Calculated properties

formula  symmetry  system  experiment  functional  remark  result
orthorhombic B₂AsP  #31  -  -  G0W0@r2SCAN (with r2SCAN's spin-orbit coupling added)  -  calculated least direct gap by G0W0 with spin-orbit coupling 2.10 eV; calculated excess of the least direct gap over the band gap by G0W0 with spin-orbit coupling 0.15 eV
Mn3Ta6O11  P-3m1  -  -  r2SCAN+U  -  bulk modulus 202 GPa
monoclinic Ir₂B  #11  -  -  DFT-r2SCAN  -  density 17.68 g/cm³; energy above competing phases 0 meV/atom; cohesive energy 7.02 eV/atom; states at Fermi level 0.44 per eV per atom
Ta3V2WC  Fd-3m  -  -  DFT-PBEsol  -  density 13.92 g/cm³; energy above competing phases 35 meV/atom; states at Fermi level 0.89 per eV per atom
cubic Nb₆AlSb  #200  -  -  DFT-PBEsol  -  net moment 0.00 μB per atom
rhombohedral Pt₂CuAl₄  #166  -  -  DFT-PBEsol  -  shear modulus 38 GPa; Young's modulus 105 GPa
PbRe2O8  P-3m1  -  -  optB86b-vdW  -  energy of formation -1.69 eV per atom
trigonal Mg₃Ta₃Nb₃O₁₁  #156  -  -  DFT-HSE06  -  calculated band gap 1.28 eV
orthorhombic Cs₂Li₃VO₄  #72  temperature: 300  -  r2SCAN+U  without scattering by spins  lattice thermal conductivity in its best direction at 300 K by the Boltzmann equation in r2SCAN+U 3.44 W/(m K); mean lattice thermal conductivity with one isotope of each element at 300 K by the Boltzmann equation in r2SCAN+U 2.32 W/(m K); lattice thermal conductivity along a at 300 K by the Boltzmann equation in r2SCAN+U 3.44 W/(m K); lattice thermal conductivity along b at 300 K by the Boltzmann equation in r2SCAN+U 2.88 W/(m K); lattice thermal conductivity along c at 300 K by the Boltzmann equation in r2SCAN+U 0.61 W/(m K)
monoclinic Ba₂Sr₂AsPH₂  #4  (102) surface  -  r2SCAN+rVV10  -  ionization potential 2.95 eV
tetragonal LiZnPSe₄  #82  -  -  r2SCAN+rVV10  -  bulk modulus 29 GPa
trigonal ScSiS₃  #162  -  -  DFT-HSE06  -  calculated band gap 1.93 eV
tetragonal CaGe₂  #141  -  -  DFT-PBEsol  -  density 4.48 g/cm³; energy above competing phases 84 meV/atom; states at Fermi level 0.34 per eV per atom
cubic Ca₆HfO₈  #225  -  -  r2SCAN, Reuss's bound at 300 K  -  Reuss bulk modulus at 300 K by r2SCAN 103.9 GPa
monoclinic Pd₅B  #14  -  -  DFT-r2SCAN  -  width of the hyperbolic range of photon energy 0.00 eV; chroma C* 5; lightness L* 81; redness a* 0.00; yellowness b* 5; least plasma energy over polarisations 4.67 eV
tetragonal CaAg₂Sc₂V₂SiO₁₂  #142  temperature: 300  -  DFT-r2SCAN  -  share of the heat-carrying phonons' scattering that is by four-phonon collisions at 300 K by the Boltzmann equation in r2SCAN 14.5 %; free path beyond which half of the heat is carried at 300 K by the Boltzmann equation in r2SCAN 1.5 nm
Ag3CuO6  P1  -  -  r2SCAN+U  -  shear modulus 42 GPa; Young's modulus 110 GPa
tetragonal CoNi₂Pt  #123  (221) surface  -  DFT-r2SCAN  -  work function 4.71 eV
trigonal Mg₂Sb₃(BF₄)₄F₉  #143  -  -  r2SCAN+rVV10  -  density 3.58 g/cm³; energy above competing phases 28 meV/atom; cohesive energy 4.75 eV/atom
tetragonal Ti₅Re₈Cu  #123  -  -  r2SCAN, with independent particles  -  film's extinction coefficient k at 365 nm 3.51; film's refractive index n at 365 nm 4.04
orthorhombic NaGaAs₄  #62  -  -  r2SCAN+rVV10  -  shear modulus 24 GPa; Young's modulus 60 GPa
trigonal Na₂Co₂PtTe₆  #162  (0001) surface, spin-restricted  -  DFT-r2SCAN  -  ionization potential 2.11 eV
K2TlP7  Cc  -  -  r2SCAN+rVV10  -  net moment 0.00 μB per atom
cubic Ba₈Pb₂Sn₃Sb₃O₂₄  #221  wavelength: 555, thickness: 200  -  r2SCAN, from the optical spectrum  -  plasma energy of the free electrons 1.20 eV
monoclinic Sc₃SeS₃  #8  -  -  DFT-r2SCAN  -  volume 21.1 Å³ per atom
LaNb2O6  Pmma  -  -  r2SCAN, from the optical spectrum  -  plasma energy of the free electrons 2.68 eV
cubic ScTiN₂  #227  spin-orbit: if heavy  -  phonons alone in r2SCAN, at 300 K  -  phonon-limited resistivity at 300 K 18.44 μΩ cm; mean free path of electrons at 300 K in r2SCAN, with any correction for spin-orbit coupling 7.1 nm
orthorhombic Cs₃VTe₄  #62  temperature: 300, mass of: Cs, mass: 39.1  -  Boltzmann equation in r2SCAN+rVV10, with Cs's mass set to 39.1  -  mean lattice thermal conductivity at 300 K by the Boltzmann equation in r2SCAN, with one element's mass changed 0.18 W/(m K); lattice thermal conductivity in its best direction at 300 K by the Boltzmann equation in r2SCAN, with one element's mass changed 0.19 W/(m K); lattice thermal conductivity in its worst direction at 300 K by the Boltzmann equation in r2SCAN, with one element's mass changed 0.17 W/(m K); ratio of the best direction's lattice thermal conductivity to the worst's at 300 K by the Boltzmann equation in r2SCAN, with one element's mass changed 1.15; mean lattice thermal conductivity with one isotope of each element at 300 K by the Boltzmann equation in r2SCAN, with one element's mass changed 0.18 W/(m K); mean width of the phonons, as a share of their frequency, at 300 K by the Boltzmann equation in r2SCAN, with one element's mass changed 7.20 %
Mg2CdGa2Sb2Se3  Imm2  -  -  DFT-r2SCAN  -  shear modulus 22 GPa; Young's modulus 57 GPa
TiO₂-II  -  -  density = 4.33 g/cm³ (columbite TiO2-II); TiO2 (anatase, I41/amd): smallest direct gap = 3.5 eV  r2SCANh  -  calculated least direct gap 3.98 eV; density 4.37 g/cm³; energy above competing phases 9 meV/atom
cubic NiGe₂  #225  (110) surface, spin-restricted  -  DFT-r2SCAN  -  surface energy 0.88 J/m²
monoclinic TbCuS₂  #14  -  -  DFT-r2SCAN  4f moments left out  net moment 0.00 μB per atom